LaZn(110) on a Cs₂HgO₂(001) substrate
functional: r2SCAN+rVV10 with HSE06 band edges
remark: this method failed a lab check: a barrier's change between two metals on one substrate
Schottky barrier Φ_n: 0.68 eV
Schottky barrier Φ_p: 2.73 eV

ZrS₃(001) covered by cubic CdS(110)
functional: r2SCAN+rVV10
work of separation per unit area: 0.23 J/m²
shortest interatomic distance across the interface: 3.29 Å
interfacial dipole shift: 0.27 eV

P63/mmc Mo2GaC(10-12) on P4/mmm BaNb4O6(001)
functional: r2SCAN+rVV10
work of separation per unit area: 1.84 J/m²
shortest interatomic distance across the interface: 2.03 Å
Φ(Mo₂GaC) − Φ(BaNb₄O₆): 0.90 eV

Hg0.3125Cd0.4375Mg0.25S/Zn0.1875Mg0.8125S on GaAs(001)
functional: HSE06 + SOC
conduction band offset (Zn₀.₁₈₇₅Mg₀.₈₁₂₅S relative to Hg₀.₃₁₂₅Cd₀.₄₃₇₅Mg₀.₂₅S): 1.498 eV
valence band offset (Hg₀.₃₁₂₅Cd₀.₄₃₇₅Mg₀.₂₅S relative to Zn₀.₁₈₇₅Mg₀.₈₁₂₅S): 0.804 eV
calculated bandgap of Hg₀.₃₁₂₅Cd₀.₄₃₇₅Mg₀.₂₅S: 1.857 eV
calculated bandgap of Zn₀.₁₈₇₅Mg₀.₈₁₂₅S: 4.159 eV

rhombohedral Ga₂O₃(011̄2) covered by Ta₃N₅(110)
functional: r2SCAN+rVV10
work of separation per unit area: 1.74 J/m²
shortest interatomic distance across the interface: 1.90 Å
interfacial dipole shift: 0.08 eV

TaB₂(101̄1) covered by Cu₃Al(021)
functional: r2SCAN+rVV10
work of separation per unit area: 3.00 J/m²
shortest interatomic distance across the interface: 2.13 Å
Φ(Cu₃Al) − Φ(TaB₂): 0.38 eV

Cr₂AlC(0001) on a ZnSiO₃(100) substrate
functional: r2SCAN+rVV10 with HSE06 band edges
remark: this method failed a lab check: a barrier's change between two metals on one substrate
Schottky barrier Φ_n: 1.01 eV
Schottky barrier Φ_p: 4.54 eV

PtSi in contact with Si(111), with N segregation
functional: r2SCAN with HSE06 band edges
remark: this method failed its lab check
Schottky barrier Φ_n: 0.71 eV
Schottky barrier Φ_p: 0.41 eV

α-FeSi₂ in contact with Si(111), with Ba segregation
functional: r2SCAN with HSE06 band edges
remark: this method failed its lab check
Schottky barrier Φ_n: 0.49 eV
Schottky barrier Φ_p: 0.63 eV

Sn(100)/Si-terminated FeSi-type CoSi(111) interface
functional: r2SCAN+rVV10
interface separation energy: 2.13 J/m²
W_adh (upper limit 2 × metal surface energy): 1.19 J/m²
contact angle: 0 °
equilibrium interfacial distance d_0: 1.66 Å

Zr₅Te₆(112̄0) covered by TiTc(100)
functional: r2SCAN+rVV10
work of separation per unit area: 3.68 J/m²
shortest interatomic distance across the interface: 2.52 Å
Φ(TiTc) − Φ(Zr₅Te₆): 0.59 eV

Ag(111)/cubic perovskite-type KMgF₃(110) interface
functional: r2SCAN+rVV10
equilibrium interfacial distance d_0: 2.39 Å

cubic CdS(110) with a CuAlTe₂(110) overlayer
functional: r2SCAN+rVV10
valence band offset (CuAlTe₂ relative to CdS): 1.64 eV

LaN(100) covered by NbSi₂(101̄1)
functional: r2SCAN+rVV10
remark: this method failed a lab check: work of separation
work of separation per unit area: 1.91 J/m²

R-3m GeSb2Te4(0001) on I4/mmm BaO2(001)
functional: r2SCAN+rVV10
work of separation per unit area: 0.34 J/m²
shortest interatomic distance across the interface: 3.40 Å
interfacial dipole shift: 0.11 eV

Ni₃Al in contact with α-Ga₂O₃(0001)
functional: r2SCAN meta-GGA
specific interface energy γ_i: -0.08 J/m²